When N diffusion along the (11-23)[1-100] symmetric tilt grain boundary in hcp Ru is calculated with RPBE (remark: the same calculation in r2SCAN missed its lab check), the energy of substitutional N relative to the lowest-energy N configuration there is 0.77 eV and the energy penalty for interstitial occupancy by N relative to its most stable state there is 0.00 eV.
We ran DFT (PBEsol) on N diffusion along the coincidence interface of Ru(0001) with Ti(0001) (CSL-type match of 16:13 surface cells, in-plane rotation 13.9°, Ti strain 2.2% and 2.2%) (remark: the same calculation in r2SCAN missed its lab check; an idealized interface) and found that its energy of substitutional N relative to the lowest-energy N configuration there is 2.34 eV.
We ran r2SCAN meta-GGA on N diffusion along the Σ5 (001) twist grain boundary in bcc Mo (remark: this method missed its lab check) and found that its energy of substitutional N relative to the lowest-energy N configuration there is 1.77 eV and its energy penalty for interstitial occupancy by N relative to its most stable state there is 0.00 eV.